Calculated properties

formula  space group  functional  remark  mixing energy relative to Sc3MnRu2 and Hf3MnRu2 in the P4/mmm structure [meV atom⁻¹]
Ru2MnSc2Hf  I4/mmm, #139  r²SCAN  doubtful: it includes the strain energy of another functional's geometry  10.27